DFT results

optB88-vdW//rev-vdW-DF2 run on MoO2I adsorbed on Mo(110) precovered with 6.2 O per nm², 1.12 nm² cell (remark: the same calculation in rev-vdW-DF2 missed its lab check on clean surfaces; the layer rearranges into a higher form than its reference, and a lower one may exist) finished: adsorption energy (negative if bound) = -4.56 eV
r2SCAN-D4//PBE0-D3(BJ) run on the gas-phase reaction GeBr4 + H2S → GeBr3(SH) + HBr (remark: not checked against measurements) finished: reaction enthalpy at 298 K = 22.9 kJ/mol
collision-limit rate theory on r2SCAN-D4//ωB97X-D3(BJ) run on the gas-phase silylation ScCl3 + SiHCl3 → Sc(SiCl3)Cl2 + HCl (remark: not checked against measurements; no saddle was found, and the real rate may be far lower; a second search found a slower path, over a saddle) finished: log10 of an upper bound on the rate constant in cm³ molecule⁻¹ s⁻¹ (100 °C, high-pressure limit) = -30.7, log10 of an upper bound on the rate constant in cm³ molecule⁻¹ s⁻¹ (200 °C, high-pressure limit) = -26.3, log10 of an upper bound on the rate constant in cm³ molecule⁻¹ s⁻¹ (300 °C, high-pressure limit) = -23.5, log10 of an upper bound on the rate constant in cm³ molecule⁻¹ s⁻¹ (400 °C, high-pressure limit) = -21.4
optB88-vdW//rev-vdW-DF2 run on decomposition of chemisorbed or physisorbed AlF₂ to surface-bound AlF and F on Al/Ni-terminated NiAl(110) (remark: this method puts whole depositions too far uphill) finished: reaction energy (each species adsorbed separately) = 0.80 eV
r2SCAN+rVV10 run on Mo_6 adsorbed on pristine β-Mo₂N(001), unreacted on the surface (remark: this method missed its lab check; the slab's magnetism may be an artefact) finished: energy of the heaped or upright form less the flat-lying form = 0.23 eV
LAK on r2SCAN+rVV10 geometries run on Ta-substituted 2H-MoS₂ (P63/mmc, 12.5% of the Mo sublattice, 2.3×10²¹ dopants/cm³), neutral dopants periodically arranged in the layered bulk, cell fixed to the undoped r2SCAN+rVV10 one, spin-orbit interaction omitted (remark: the same calculation in HSE06 missed its lab check) finished: optical effective mass along c (undoped host with as many holes in rigid bands) = 1.14 m_e, optical effective mass perpendicular to c (undoped host with as many holes in rigid bands) = 0.899 m_e
PBEsol on HSE06 geometries run on monoclinic InGaZnO₄ (IGZO) in #10, V_Zn, Ga and Zn ordered in rows, charge -1, spin 1/2, about Cs symmetry, nucleus: In with 6 O at 2.14 to 2.21 Å, 3.98 Å from the atom with the most spin (remark: this charge is never the stable one) finished: quadrupole coupling eQVzz/h of ¹¹⁵In = 150 MHz, net spin on the atom (in its Voronoi cell) = 0.000 electrons
DFT-PBEsol run on Σ9 (771)/(-5-57) asymmetric tilt CSL boundary about the [1-10] axis in fcc Ir (remark: not checked against measurements; may depend on the cell's size) finished: work of separation = 4.71 J/m²